* 4H-SiC, ε_biax = +1% in the (0001) plane: PBE (remark: doubtful: the result may have an error that comes from the set-up or the analysis) conduction-band effective mass 0.35 mₑ [expt.: unstrained SiC (4H, P63mc): electron mass = 0.36 m_e (conductivity)]
* PtZrS4, two-dimensional crystal, using the HfZrS4 cell parameters: r2SCAN+rVV10 conduction-band effective mass 0.57 mₑ